Formula & System & Theory & Remark & Core-level I 3d5/2 binding energy (from the Fermi level, calibrated to one measured line) [eV] \\
\hline
structurally distorted (100)-oriented cubic TaN with a bare surface & I atom (bonded to Ta of the surface; one of 2 alike) of reacted SiI4 (split into I2Si (on Ta) and 2 × I (on Ta)), adsorbate coverage of 0.65 per nm² & r²SCAN ΔSCF on r²SCAN+rVV10 geometries & its lab check passed, but had no case like this; the thin slab distorts; the surface is metastable, as it has a lower form; the slab is probably too thin, so it may be 0.4 eV off; other products may be lower & 619.28 \\